Simulation summary

Task: estimate the r2SCAN meta-GGA result for BaAgZnO3 in Cmc21.
Answer: magnetic moment 0.0 μB per atom

Task: estimate the r2SCAN+rVV10 result for Na4AlNH4 in R3m.
Answer: volume 12 Å³ per atom

Task: estimate the DFT (PBEsol) result for La3Re3O11 in Pn-3.
Answer: volume 12 Å³ per atom

Task: estimate the r2SCAN+rVV10 result for Be3Bi2P4 in P-1.
Answer: theoretical band gap 0.0 eV

Task: estimate the r2SCAN meta-GGA result for MgB2C3 in C2/c.
Answer: volume 9 Å³ per atom

Task: estimate the r2SCAN+U result for Mn4SiO10 in P42/m.
Answer: formation energy -2.0 eV per atom

Q: What does r2SCAN meta-GGA give for PrZn3WN5 in Pna21?
A: The volume is 14 Å³ per atom.

Q: What does r2SCAN+U give for LiCo(PO4)(OH) in P-1?
A: The theoretical band gap is 2.6 eV.

Q: What does r2SCAN+rVV10 give for MnGaAlTe3Se in P2?
A: The density is 4.93 g/cm³, the energy above competing phases is 10 meV/atom and the cohesive energy is 3.52 eV/atom.

Task: estimate the r2SCAN+rVV10 result for Rb2CuPd2S4 in C2/m.
Answer: formation energy -0.8 eV per atom

Q: What does r2SCAN meta-GGA give for a (21-30)-oriented surface of Ti2Cu3Al in P63/mmc?
A: The work function is 4.1 eV.

Q: What does r2SCAN+rVV10 give for W2Te3 in P4/nmm?
A: The volume is 26 Å³ per atom.

Task: estimate the r2SCAN+DMFT at 600 K with a fixed double counting, paramagnetic result for HfFe in Pm-3m (double counting: fixed, bands: r2scan, kelvin: 600).
Answer: paramagnet's gap by DMFT 0.0 eV, mass enhancement by DMFT 1.24, electronic heat capacity coefficient γ by DMFT, per formula unit 1.3 mJ/(mol K²), paramagnet's largest lasting local moment along one axis by DMFT 0.09 μB and largest instantaneous local moment along one axis by DMFT 1.55 μB

Task: estimate the r2SCAN meta-GGA result for a (101)-oriented surface of VP in I41md.
Answer: surface energy 2.2 J/m²

Task: estimate the r2SCAN meta-GGA result for SrMnN2 in P21/c.
Answer: theoretical least direct gap 0.46 eV

Task: estimate the r2SCAN+rVV10 result for NiGaTe2 in P3m1.
Answer: formation energy -0.3 eV per atom

Q: What does r2SCAN+U+rVV10 give for CoSbF6 in R-3?
A: The formation energy is -2.4 eV per atom.

Q: What does r2SCAN meta-GGA give for FeGa2Ge in P42/mnm?
A: The bulk modulus is 110 GPa.

Q: What does r2SCAN meta-GGA give for CrFeGe in Pnma?
A: The largest atomic moment is 3.02 μB, the magnetisation is 0.00 T, the size of the spin polarisation at Fermi level is 0.00 % and the lead of parallel spins over the best other order is -20 meV per magnetic atom.

Task: estimate the r2SCAN meta-GGA result for CaSn(CO3)2 in P-1.
Answer: energy above competing phases 82 meV/atom

Task: estimate the r2SCAN+rVV10 result for a (100)-oriented surface of Ca2SnS4 in P21/m.
Answer: ionization energy 6.4 eV

Q: What does r2SCAN+rVV10 give for Co3MnSe4 in I-42m?
A: The largest atomic moment is 4.14 μB, the magnetisation is 0.13 T and the lead of parallel spins over the best other order is -210 meV per magnetic atom.

Q: What does r2SCAN+U give for CaCu3O4 in Pm-3n?
A: The lead of the best altermagnetic order over the best other is -18.3 meV per magnetic atom.

Q: What does r2SCAN meta-GGA give for a (010)-oriented surface of LaFe5P3 in Cmcm?
A: The surface energy is 1.2 J/m².

Q: What does B3LYP give for Ca3TbAlTi3O12 in R3?
A: The volume is 12 Å³ per atom.

Q: What does r2SCAN meta-GGA give for Sc3Ga5O12 in Ia-3d?
A: The magnetic moment is 0.0 μB per atom.

Task: estimate the r2SCAN meta-GGA result for the (001) surface of Fe2MnSn in Cmcm.
Answer: work function 4.4 eV

Q: What does HSE06 hybrid DFT give for Ag2MgZrO4 in P2/m?
A: The theoretical band gap is 3.1 eV.

Task: estimate the r2SCAN+U result for V2SiO6 in P21/c (remark: the magnetic order is undecided).
Answer: largest atomic moment 1.36 μB, magnetisation 0.22 T and lead of parallel spins over the best other order 1 meV per magnetic atom

Q: What does r2SCAN meta-GGA give for CuNiGaS3 in C2221?
A: The magnetic moment is 0.0 μB per atom.

Task: estimate the r2SCAN meta-GGA result for Sc15Ge9Si in P63mc (no spin).
Answer: formation energy -0.9 eV per atom

Task: estimate the r2SCAN+DMFT at 600 K with no U on the anions result for CuSiO3 in Pmma (double counting: following, bands: r2scan, kelvin: 600).
Answer: magnetic ions' share of the states at the poorer edge of the gap by DMFT, taken as 0 if there is no gap or a wide band sets it 38 %